First-principles data

- Ba2Mg3HfZrCo2 in Pm: r2SCAN (remark: doubtful: it includes the strain energy of another functional's geometry) enthalpy of mixing ΔH_mix from the P2/m end members Ba2Mg3Zr2Co2 and Ba2Mg3Hf2Co2 0.476 meV atom⁻¹